Calculated properties

When a rhombohedral LaAlO₃(01-12)/tetragonal Cu₂ZnGeSe₄(001) junction is calculated with r²SCAN+rVV10, the shortest distance across is 1.88 Å.
When a 3C-Ag(100)/tetragonal BaTiO₃(100) Schottky contact is calculated with r²SCAN+rVV10 with HSE06 band edges (remark: this method failed a lab check: a barrier's change between two metals on one substrate), the electron barrier is 0.117 eV and the hole barrier is 3.17 eV.
When a tetragonal NbAs(001)/cubic ZnS(100) junction is calculated with r²SCAN+rVV10, the shortest distance across is 2.34 Å and the interface dipole is -2.38 eV.
When a body-centered cubic V(100)/cubic RuAl(100) junction, lattice match 3 is calculated with r²SCAN+rVV10, the work of separation is 8.50 J/m², the shortest distance across is 2.52 Å and the contact potential is -0.418 eV.